At the r2SCAN (VASP, relaxed) level, B replacing Ge in layer 1 at an amorphous Ti₀.₃₃(Si,Ge)0.67 contact to Si₀.₅Ge₀.₅ (sample 2, site 3, nearest neighbours: 1 Ti, 2 Ge, 1 Si) shows a segregation energy with respect to a bulk site of 0.56 eV, an electron SBH shift of -0.150 eV and a volume increase due to the dopant of -2.26 Å3.
According to PET-MAD (a learned potential), a Σ19(116) grain boundary in Mo with C in hole 3 and S for its roomy atom and C for its tight atom has a GB segregation energy E_seg per defect of -1.15 eV, an EGB of 0.0800 J m-2 and a GB expansion eGB of 0.892 Å.
At the MP2 (Psi4, basis: cc-pwCVTZ, core: correlated) level, the decomposition of F₂(H₃SiO)Si–SiF₃ by loss of SiF₂ shows an E(products) − E(reactants) of 1.190 eV.
At the r2SCAN (VASP, relaxed, k points: 4, spin orbit: False) level, substitutional Sn on Si site 1 of plane 5, with 4 Si nearest neighbors, in sample 3 of an amorphous Mo₀.₃₃Si₀.₆₇ contact to Si shows a segregation energy with respect to a bulk site of 0.1 eV, an electron SBH shift of -0.03 eV and a volume increase due to the dopant of 7.41 Å3.
According to HSE06 + spin-orbit coupling, As for Ge in plane 2 (site 2, with 4 Ge as neighbours) at a contact of amorphous Ti0.50Ge0.50 on Ge, sample 1 has a segregation energy with respect to a bulk site of -0.68 eV and an electron SBH shift of -0.226 eV.
According to HSE06 + spin-orbit coupling, Ga for Si in plane 1 (site 2, with 3 Co and 4 Si as neighbours) at a contact of amorphous Co0.50Si0.50 on Si, sample 1 has a segregation energy with respect to a bulk site of -0.81 eV and an electron SBH shift of 0.02 eV.
At the the mean of r2SCAN and BEEF-vdW level, O₂ on Co(0001) at an oxygen coverage of 1/2 ML shows an O₂ dissociation barrier of 0.45 eV, a ΔE for dissociative adsorption of O₂ of -1.84 eV and a Φ before O₂ adsorption of 6.44 eV.
At the r2SCAN (VASP, on a learned potential's structure, mesh: 2) level, Si diffusion along the Si⁰-Si³⁺-O path with its Si⁰ replaced by B at the SiO₂/Si(001) interface (model A, entry 25, Si-Si bond length 2.34 Å, Si-O-Si bond angle 140°) shows a ΔE of the hop of -0.810 eV.
At the r2SCAN (VASP) level, O/W(110) (13.7 L O₂ at 350 K) shows a differential adsorption energy ΔE_diff of the last O adatoms of -4.25 eV and a mean Ead of atomic oxygen of -4.28 eV.
According to kinetic Monte Carlo on BEEF-vdW (VASP), O/Zr(0001) (300 L O₂ at 600 K) has a surface coverage of O atoms of 1 ML.
According to r2SCAN (VASP, unrelaxed, k points: 2, spin: False), B-doped a-Co₀.₅₀Si₀.₅₀/Si contact sample 1 (dopant on Si site 1, layer 1, coordination: 3 Co + 2 Si) has a segregation energy with respect to a bulk site of -0.59 eV and an electron SBH shift of 0.01 eV.
According to LDA (VASP, on a learned potential's structure), a Σ13(510) grain boundary in Mo with S in hole 1 has a GB segregation energy E_seg per defect of -2.59 eV.
According to r2SCAN (VASP, four layers), oxygen on a monolayer of Os on Ru on Os(0001) at -1.3% strain has an adsorption energy of oxygen at a coverage of 1/4 ML of -2.64 eV and a ν⊥(O) at 1/4 ML of 534 cm-1.
At the r2SCAN (our DFT code, four layers) level, atomic oxygen on a Cu monolayer on Pd/Cu(111) at a strain of +5% shows an adsorption energy of oxygen at a coverage of 1/4 ML of -2.26 eV.
According to HSE06 (CP2K, on a learned potential's structure), boron migrating across linkage 21 (Si²⁺-O-Si⁴⁺, bond angle of 150 degrees) at the interface between Si(001) and SiO₂ (model B, system charge +1) has an activation energy for migration of 1.53 eV.
According to the mean of r2SCAN and BEEF-vdW, O₂ on clean Nb(110) has an O₂ dissociation barrier of 0.00 eV, a ΔE for dissociative adsorption of O₂ of -9.69 eV and a Φ before O₂ adsorption of 4.64 eV.
According to HSE06 (CP2K, on a learned potential's structure, auxiliary basis: admm-tz2p), P migration in charge state +1 along the O-Si⁴⁺-O path at the Si(111)/SiO₂ interface under +3.7% strain (model E, around site 34, Si-O-Si angles 155° and 145°) has an E_f (relative to the atom in c-Si and the same-charge host) of 1.82 eV.
At the r²SCAN level, substitutional Sb on Si site 1 of plane 3, with 4 Si nearest neighbors, in sample 4 of an amorphous Ti₀.₃₃Si₀.₆₇ contact to Si shows a volume increase due to the dopant of 5.18 Å3, a residual ΔE after dopant removal of 0.00033 eV and an unsigned residual change in volume following dopant removal of 0.014 Å3.
According to PET-MAD (a learned potential), As hopping along Si³⁺-O-Si³⁺ at a rough Si(001)/SiO2 interface (across 21: Si-O-Si 146°) has a ΔEf referenced to the same atom in the Si crystal of 4.05 eV and an activation energy for migration of 0.33 eV.
At the r²SCAN level, a (10-15) grain boundary in Ru, second form, with O in hole 3 shows a GB segregation energy E_seg per defect of -2.35 eV and a GB expansion eGB of 0.441 Å.
At the HSE06 (CP2K, on a learned potential's structure, mesh: 2) level, the Si(0)-Si(III)-O hop of H at the interface of (110) silicon with SiO₂ (structural model H, entry 52, 2.31 Å Si-Si bond, 146° Si-O-Si angle) shows an activation energy for migration of 1.41 eV.
According to the mean of r2SCAN and BEEF-vdW, O adsorbed on monolayer Tc on Ru(0001) has an adsorption energy of oxygen at a coverage of 1/4 ML of -3.69 eV, a differential O adsorption energy from 1/4 to 1/2 ML of -3.33 eV, a differential Ead of O (θ from 1/2 to 1 ML) of -2.93 eV, a work function change at 1/4 ML of 0.20 eV, a ν⊥(O) at 1/4 ML of 517 cm-1 and an energy change on swapping the surface and subsurface layers under oxygen of 0.25 eV per atom.
At the HSE06 + spin-orbit coupling level, substitutional As on Si site 4 of plane 3, with 4 Si nearest neighbors, in sample 14 of an amorphous Ti₀.₅₀Si₀.₅₀ contact to Si shows a segregation energy with respect to a bulk site of -0.91 eV and an electron SBH shift of -0.085 eV.
At the r2SCAN (our DFT code, free layers: 2, k points: 12, layers: 4) level, oxygen on a monolayer of Pd on Ir(111) at +1% strain shows an adsorption energy of oxygen at a coverage of 1/4 ML of -1.22 eV.